According to DFT-HSE06, neutral antisite I on the Tl sublattice in I4 Mo1 O1 Tl1 in P1 (calculated in a cell of 28 atoms) (remark: not the ground state; doubtful) has a computed widest gap in the density of states around EF of 0.327 eV, a computed energy gap between occupied and unoccupied states of 0.327 eV, a total magnetic moment per cell of 2 μ_B and a highest spin magnetic moment among all atomic sites of 0.859 μ_B. At the DFT-HSE06 level, RuSb in Pnma (remark: doubtful: it includes the strain energy of another functional's geometry) shows a ΔHf of -0.3 eV per atom. At the DFT-r2SCAN level, Nb2Au in I4/mcm shows a computed VBM–CBM gap of 0.0 eV. According to DFT-r2SCAN, Sb at the S position in stannite Cu2ZnSiS4 (sublattice concentration 1/16) has a substitutional energy of 2.6 eV.